Simulation summary

DFT-r2SCAN predicts that Ag₅BiF₈ (space group I4̄m2, No. 119) (remark: has imaginary modes) has a most negative phonon frequency of -15 cm^-1 and an ω_max of 406 cm^-1.
r2SCAN+U predicts that MgNiO₃ (space group Pnma, No. 62) (remark: has imaginary modes) has a most negative phonon frequency of -45 cm^-1, an ω_max of 696 cm^-1 and a zone-center wavenumber νLO of the highest longitudinal mode of 696 cm^-1.
DFT-r2SCAN gives Ag3ZrF7 (space group Cm) (remark: has imaginary modes) a most negative phonon frequency of -12 cm^-1, an ω_max of 554 cm^-1 and a zone-center wavenumber νLO of the highest longitudinal mode of 554 cm^-1.
DFT-r2SCAN predicts that CaAg₂GeF₈ (space group P2/m, No. 10) (remark: has imaginary modes) has a most negative phonon frequency of -88 cm^-1, an ω_max of 665 cm^-1 and a zone-center wavenumber νLO of the highest longitudinal mode of 665 cm^-1.
DFT-r2SCAN gives BaAgIrF₆ (space group P312, No. 149) (remark: has imaginary modes) a most negative phonon frequency of -41 cm^-1 and an ω_max of 539 cm^-1.
r2SCAN+rVV10 gives AsS₅F (space group P1, No. 1) (remark: has imaginary modes) a most negative phonon frequency of -33 cm^-1, an ω_max of 602 cm^-1 and a zone-center wavenumber νLO of the highest longitudinal mode of 573 cm^-1.
DFT-r2SCAN gives CoSn3 (space group Cmce) (remark: has imaginary modes) a most negative phonon frequency of -13 cm^-1 and an ω_max of 206 cm^-1.
DFT-r2SCAN gives Lu₃TaO₇ (space group C222₁, No. 20) (remark: has imaginary modes) a most negative phonon frequency of -12 cm^-1, an ω_max of 913 cm^-1 and a zone-center wavenumber νLO of the highest longitudinal mode of 913 cm^-1.